crystal	case	theory	remark	result
amorphous SiO2 with 4.1 OH per nm²	N atom (in a molecule with no bond to the surface; bonded to H, C and Si; accepting an H bond from O) of intact adsorbed SiH2(NHtBu)2, coverage 0.69 per nm²	r2SCAN ΔSCF on r2SCAN+rVV10 geometries	its lab check passed, but had no case like this; one small patch, and a learned potential made the glass; the surface is metastable, as it has a lower form	nitrogen 1s ionisation energy referred to the adsorbate-free surface's vacuum level after calibration against a single measured line 403.95 eV
(O2)_i in a-InGaZnO4 (3 K/ps quench)	site by a void, relaxed structure for q = 0: triplet O2, zero metal coordination on each O	DFT-HSE06	a learned potential made the glass; not checked against measurements, and a related check on crystals missed; one site in one model	effective U parameter (correlation energy) 0.25 eV